Calculated properties

We ran rev-vdW-DF2 on CoO(acac) on Co(0001) (acac: acetylacetonate) and found that its shortest cobalt-cobalt bond from adsorbate to surface is 2.29 angstrom, its shortest O–Co bond length between adsorbate and surface is 1.90 angstrom, its longest C-C bond length in the adsorbate is 1.51 angstrom, its longest intra-adsorbate Co-O bond length is 1.93 angstrom and its longest intra-adsorbate C-O bond length is 1.31 angstrom.